{"compound": "Al₂Cu₃Y", "space_group": "Cmmm", "method": "DFT (r2SCAN)", "DOS near EF (about ±0.2 eV) [states/eV per atom]": 0.366, "orientationally averaged unscreened plasma frequency [eV]": 5.564, "(ρλ)_avg over directions [10⁻¹⁶ Ω m²]": 11.70}
{"compound": "Au₂Rb₄HCl", "space_group": "P2/m", "method": "LMBJ", "remark": "doubtful", "hole effective mass mh* harmonically averaged over directions [m0]": 1.737}